{"formula": "fcc Ir symmetric tilt Σ5 (310)/[001] GB with P solute", "case": "area per solute atom of 0.94 nm²", "xc": "r²SCAN", "remark": "this method missed its lab check", "min E_seg vs. substitutional solute in bulk Ir (E_seg < 0: segregation favored) [eV]": -2.36}
{"formula": "solute O at the coherent Ir(111)/Ru(0001) heterointerface", "case": "interstitial solute at its most stable position, 0.77 nm² of interface per solute, lattices rotated 0° and matched at 1:1 surface cells, imposed ruthenium strains 0.5% and 0.5%", "xc": "r²SCAN", "remark": "not checked against measurements; an idealized interface, with no sites tried inside the Ru", "segregation energy from substitutional solution in bulk iridium (negative when the solute is bound) [eV]": -0.48}